B2GP-PLYP-D3(BJ)//ωB97X-D3(BJ) gives the gas-phase dissociative electron attachment e⁻ + SeCl(NHtBu) → SeCl + NHtBu⁻ (remark: not checked against measurements) a 0 K thermochemical limit for the reaction of 1.84 eV.

r2SCAN+rVV10 gives an O atom (in C5H7O2; bonded to C; accepting 2 H bonds from O) of reacted acetylacetone (enol) (split into C5H7O2 (on Ga) and H (on O)) on hydroxylated β-Ga2O3(010) (5.8 terminal OH/nm², 5.8 bridging OH/nm²) (coverage 0.73 per nm²) (remark: other products may be lower) a bonded O–C distance of 1.27 Å, a shortest d(H···A) of the accepted O–H···A hydrogen bonds of 1.47 Å and a height above the topmost non-hydrogen atom of the adsorbate-free surface of 0.6 Å.

r2SCAN+rVV10//rev-vdW-DF2 predicts that Al(CH3)2Cp adsorbed on Al/Cu-terminated η2-CuAl(001) (axes b < c < a) (remark: the same calculation in rev-vdW-DF2 missed its lab check) has a formation energy (against Al(CH3)2Cp(g)) of -1.69 eV and a ΔEf (vs. Al(s), CH4(g), H2(g)) of 6.20 eV.

PBEsol ΔSCF on r2SCAN+rVV10 geometries gives an O atom (bonded to Mo) of intact adsorbed MoOCl4 on clean monoclinic ZrO2(-111) slab (coverage 0.75 per nm²) (remark: not checked against measurements; partly dissociated, with a bond stretched by over 18%) an O 1s binding energy shift relative to O bonded to Mo in gas-phase MoOCl4 of -2.52 eV.

HSE06 gives Os replacing Ti (Os_Ti) in rutile (TiO2) (charge +1, spin 3/2, about D2h symmetry, nucleus: Ti with 6 O at 1.93 to 2.00 Å, 3.59 Å from the atom with the most spin, mean of 4 alike) (remark: not checked against measurements) an e²qQ/h of ⁴⁷Ti of -19.9 MHz and an EFG asymmetry (Vxx − Vyy)/Vzz of 0.60.

r2SCAN ΔSCF on r2SCAN+rVV10 geometries gives a C atom (in C14H17Ru; bonded to H, 2 C and Ru, and to Ta of the surface) of reacted Ru(EtCp)2 (split into C14H17Ru (on Ta) and H (on Ta)) on bare Ta(110) slab (coverage 0.81 per nm²) (remark: not checked against measurements; other products may be lower) a core-level C 1s binding-energy shift (relative to C bonded to H, 2 C and Ru in gaseous Ru(EtCp)2, the lower in binding energy of 2 such, after adding the adsorbate-free surface's work function) of -0.19 eV, an initial-state part of the C 1s shift (relative to C bonded to H, 2 C and Ru in gaseous Ru(EtCp)2, the lower in binding energy of 2 such, after adding the adsorbate-free surface's work function) of 2.16 eV and a final-state (screening) part of the C 1s shift (relative to C bonded to H, 2 C and Ru in gaseous Ru(EtCp)2, the lower in binding energy of 2 such, after adding the adsorbate-free surface's work function) of -2.35 eV.

a mean-field microkinetic model on r2SCAN+rVV10//rev-vdW-DF2 (worse than guessing on published processes) predicts that thermal ALD-Ir on Ir(111) (precursor: Ir(MeCp)(chd), reactant: O3) (doses: 10 Pa for 2 s then 100 Pa for 10 s, with 5 s purges, chd: 1,3-cyclohexadiene) (remark: this model missed its lab check; the model has no sink for the precursor's carbon, so any that stays limits growth; saturation is unsure, as dense layers rebuild the surface; self-limited growth; not yet steady) has a net Ir atom uptake per ALD cycle at 200 °C of 0.92 atoms/nm².

r2SCAN+rVV10 gives TiO2-terminated tetragonal SrTiO3 (001), bare before modification, with 5.0 O/nm² substituted by 2 Cl each (1.21 nm² cell) (remark: a rebuilt layer, which a real surface needn't reach) an average Bader charge before modification on lifted surface Ti bonded to 3 added Cl of 2.29 e, an average Bader charge after modification on lifted surface Ti bonded to 3 added Cl of 2.21 e, a ⟨d(Ti–O)⟩ before modification (unbroken back bonds, lifted surface Ti bound to 3 added Cl) of 1.944 Å and a d_avg of uncleaved titanium–oxygen back bonds once the surface is modified (lifted surface Ti carrying 3 added Cl) of 1.807 Å.

ωB97M-V//ωB97X-D3(BJ) gives ScBr3 + GeH3 → ScBr2 + GeH3Br (abstraction, gas phase) (remark: this method missed its lab check on transition metals' reaction enthalpies) a ΔH_rxn at 298 K of 61.0 kJ mol⁻¹, a reaction free energy ΔG at 100 °C and 1 bar of 62.2 kJ mol⁻¹, a reaction free energy ΔG at 200 °C and 1 bar of 62.3 kJ mol⁻¹, a reaction free energy ΔG at 300 °C and 1 bar of 62.3 kJ mol⁻¹ and a reaction free energy ΔG at 400 °C and 1 bar of 62.3 kJ mol⁻¹.

r2SCAN predicts that the 8 non-hydroxyl O atoms (those within 4 Å of the defect) at interstitial H (charge +1; as a hydroxyl; nearest metals Zn at 2.3 Å, Zn at 2.4 Å, Zn at 2.6 Å, Zn at 2.6 Å and Zn at 2.6 Å) in amorphous In-Zn-O with In:Zn = 1:2 (remark: not checked against measurements; a learned potential made the glass; without the cell's charged background, about 0.2 eV higher per unit of positive charge) has an average initial-state O 1s BE shift vs. the same atoms in the defect-free cell of 0.19 eV.

r2SCAN+rVV10 predicts that a C atom (in a molecule with no bond to the surface; bonded to 3 H and C; one of 2 alike) of intact adsorbed 3-hexyne on α-cristobalite SiO2(101) surface with 2.4 OSi(CH3)3 and 2.4 OH groups per nm² (coverage 0.61 per nm²) (remark: one of several forms of this termination; at best metastable, as a reacted form is lower) has a bonded C–H distance of 1.09 Å, a d(C–C) of 1.53 Å and a height above the topmost non-hydrogen atom of the adsorbate-free surface of -1.4 Å.

r2SCAN+rVV10//rev-vdW-DF2 predicts that the reaction SiCl2N(C(CH3)(NCH3))(CH3)* → SiClN(C(CH3)(NCH3))(CH3)* + Cl* on Ni/Si-terminated NiSi(010) (axes b < a < c) (remark: the same calculation in rev-vdW-DF2 missed its lab check) has an Ea from the adsorbed reactant of 0.11 eV.